{"compound": "Na2Li2TiO4", "space_group": "No. 12", "system": "keeping the Na2Li2HfO4 lattice", "method": "r2SCAN meta-GGA", "calculated direct band gap [eV]": 3.064}
{"compound": "Mg3MnFe2Pt6", "space_group": "No. 65", "method": "DFT-LDA", "remark": "not the ground state", "DOS within ~0.4 eV of E_F [states/eV per atom]": 0.656, "spin polarization ratio near the Fermi energy [%]": -38.98, "maximum local spin moment [μ_B]": 3.484}
{"compound": "HfAuAgZn", "space_group": "No. 216", "method": "r2SCAN meta-GGA", "volume [Å³/atom]": 17.3}
{"compound": "MgCd4S2Se3", "space_group": "No. 160", "method": "r2SCAN meta-GGA", "lattice constant a [Å]": 4.232, "lattice constant c [Å]": 52.01, "ρ_calc [g/cc]": 4.787, "average nearest-neighbor distance ⟨d_NN⟩ [Å]": 2.572}
{"compound": "Pb4SnTe5", "space_group": "R-3m", "method": "r2SCAN meta-GGA", "lattice constant a [Å]": 4.597, "lattice constant c [Å]": 56.35, "ρ_calc [g/cc]": 7.659, "average nearest-neighbor distance ⟨d_NN⟩ [Å]": 3.244, "minimum distance from Te to its nearest neighbors [Å]": 3.202, "longest Te bond length in the first coordination shell [Å]": 3.269}
{"compound": "CsAg2Cl2I", "space_group": "P21/m", "method": "r2SCAN meta-GGA", "ΔH_f [eV per atom]": -1.13}
{"compound": "In3Ga2P4Sb", "space_group": "No. 8", "method": "PBEsol+D3(BJ)", "remark": "doubtful: it includes the strain energy of another functional's geometry", "ΔH_mix relative to In5P4Sb (Cm) and Ga5P4Sb (Cm) [meV atom⁻¹]": 3.098}
{"compound": "TaW2B6", "space_group": "No. 166", "system": "under uniaxial strain of -1.5% in the [11-20] direction", "method": "DFT (PBEsol)", "DOS within ~0.2 eV of E_F [states/eV per atom]": 0.304, "strain energy per atom [meV atom⁻¹]": 3.146, "axial stress under uniaxial loading (tensile positive) [GPa]": -7.846}
{"compound": "Fe4Co5", "space_group": "No. 139", "method": "EAM (force field)", "bulk modulus [GPa]": 149}
{"compound": "LiCd2GaS4", "space_group": "No. 121", "method": "SG4", "mean electronic dielectric constant ε_∞": 5.473, "mean long-wavelength refractive index": 2.339, "linear birefringence (e-ray index minus o-ray index)": 0.042}
{"compound": "Li2CdSn", "space_group": "No. 216", "method": "HSE06 hybrid DFT", "DOS within ~0.2 eV of E_F [states/eV per atom]": 0.051, "polycrystalline shear modulus in the Voigt-Reuss-Hill approximation [GPa]": 25.89, "VRH Young's modulus [GPa]": 64.55, "elastic stiffness c11 [GPa]": 55.55, "elastic stiffness c12 [GPa]": 35.96, "elastic stiffness c44 [GPa]": 48.44}
{"compound": "MgRhPtAu", "space_group": "Pmmm", "method": "PET-MAD-S 1.6 (machine-learned potential)", "lowest optical phonon frequency at Γ (imaginary shown as negative) [cm^-1]": 97.66}